Simulation summary

Task: estimate the r²SCAN result for Sn-site Bi in Ge6 Si5 Sn1 (space group P3m1, no. 156) (1 of 4 replaced).
Answer: calculated energy gap between occupied and unoccupied states 0.000 eV

Q: What does HSE06@PBE give for O-site N (site 2 of 6) in ordered Hf₀.₂₅Zr₀.₇₅O₂ (space group Amm2, no. 38) (12.5% N substitution)?
A: The calculated energy gap between occupied and unoccupied states is 2.136 eV, the net spin magnetic moment per cell is 1 μB and the largest atomic spin magnetic moment is 0.265 μB.

Q: What does PBE+D3(BJ) give for Bi-site Pb (next to 4 Se and 2 Te) in Bi1 Sb1 Se1 Te2 (space group P1, no. 1) (1 of 6 replaced)?
A: The calculated energy gap between occupied and unoccupied states is 0.000 eV.

Q: What does LDA give for the neutral S vacancy (site 1 of 7) in Mo2 S7 Te1 W2 (space group P3m1, no. 156) (36-atom supercell)?
A: The calculated energy gap between occupied and unoccupied states is 0.000 eV.

Task: estimate the PBEsol result for Zn substituting for In (site 3 of 3) in Ga2In3As5 (space group Cm) (1 in 9).
Answer: calculated energy gap between occupied and unoccupied states 0.000 eV

Task: estimate the AM05 result for a neutral Mg vacancy (6-fold site) in MgGeO3 (space group P1) (30-atom cell).
Answer: calculated energy gap between occupied and unoccupied states 0.016 eV

Task: estimate the PBEsol result for Bi1 Si15 (space group P-1, no. 2) (dopants on nearby sites).
Answer: calculated energy gap between occupied and unoccupied states 0.000 eV

Q: What does HSEsol give for P-site Ge in ordered InAs₀.₇₅P₀.₂₅ (space group P-43m, no. 215) (1 of 4 replaced)?
A: The calculated energy gap between occupied and unoccupied states is 0.000 eV, the net spin magnetic moment per cell is 3 μB and the largest atomic spin magnetic moment is 0.251 μB.